Calculated properties

Calculations on a neutral Co vacancy defect (v_Co) (site 2 of 3) in Co3Ni4Al7 intermetallic [#6] (28-atom cell, from the pure elements) with HSE06 (remark: doubtful: it includes the strain energy of another functional's geometry) yield a formation energy of 0.77 eV. Calculations on the (11-20) surface of TaCu2 intermetallic [#191] (4.2 Å film) with rev-vdW-DF2 (remark: doubtful: it includes the strain energy of another functional's geometry) yield a surface energy of 2.17 J/m2. With PBEsol+DMFT, we obtain for a substitutional Hf impurity at the Sc site (Hf_Sc) in scandium chromium sulfide ScCrS3 [#148] (1 in 6) a largest lasting moment of a d shell in the paramagnet of 3.264 μB and a largest instantaneous moment of a d shell of 3.460 μB. With r2SCAN+rVV10, we obtain for the (110) surface of SnPtO4 [I41md] (11.6 Å film) an ionization energy of 6.97 eV. With HSE06, we obtain for a (11-20)-oriented In5NAs3Sb surface [#160] (4.2 Å film) an ionization energy of 5.63 eV. Calculations on a substitutional W impurity at the Mo site (W_Mo) in ZrNbMo intermetallic [#74] (8.33% W) with r²SCAN yield a density of states within about 0.4 eV of the Fermi level of 1.051 states/eV per atom. With HSE06, we obtain for a (100)-oriented CoPS surface [#29] (5.3 Å film) (remark: doubtful: it includes the strain energy of another functional's geometry) a surface energy of 1.50 J/m2. Calculations on Al substituting for Si (9-fold site) in Y3Pt2Si3 [Cmcm] (1 in 18) with r2SCAN+SOC (remark: doubtful: it includes the strain energy of another functional's geometry) yield a substitution energy of 0.93 eV. With r2SCAN0, we obtain for chalcopyrite CuInS2 [I-42d] a computed widest gap near the Fermi level of 2.102 eV and a computed gap between filled and empty levels of 2.102 eV. In experiments on it, the band gap is 1.53 eV (bulk). Calculations on neutral antisite Al on the In sublattice (Al_In) (next to 4 Sb) in Al3In3P2Sb4 [#1] (24-atom cell) with r2SCANh yield a computed widest gap near the Fermi level of 0.962 eV and a computed gap between filled and empty levels of 0.962 eV. With HSE06, we obtain for a substitutional Cd impurity at the Hg site (Cd_Hg) (site 2 of 2) in magnesium mercury zinc sulfide MgHg2ZnS4 [#156] (5.56% Cd) a lattice constant a of 4.054 Å, a lattice constant c of 13.27 Å, a mean distance from the doped site to its 4 nearest neighbours of 2.524 Å and a change in volume per atom of -0.054 %. With HSE06, we obtain for a substitutional O impurity at the N site (O_N) (site 3 of 3) in ordered In0.8Al0.2N [#119] (1 in 25) (remark: doubtful: it includes the strain energy of another functional's geometry) a substitution energy of -2.28 eV. Calculations on a neutral C vacancy in a sheet of Ta2CS2 (35-atom cell, from the pure elements) with PET-OMat-S (machine-learned potential) yield a formation energy of 1.83 eV. With HSE06+D3(BJ), we obtain for a neutral vanadium vacancy defect (Va_V) in VHf2S4Se2 [#164] (36-atom cell) a density of states within about 0.4 eV of the Fermi level of 0.154 states/eV per atom, a spin polarisation near the Fermi level of -5.35 %, a net spin moment of the cell of 0.974 μB and a largest spin moment on one atom of 1.363 μB. Calculations on a substitutional Zn impurity at the Ga site (Zn_Ga) in molybdenum gallium selenide Mo4GaSe8 [#216] (1 in 4) with r²SCAN yield a substitution energy of 0.24 eV. With HISS+SOC, we obtain for the (101) surface of RuNi2Ga3 intermetallic [#123] (8.4 Å film) (remark: doubtful: it includes the strain energy of another functional's geometry) a surface energy of 2.17 J/m2.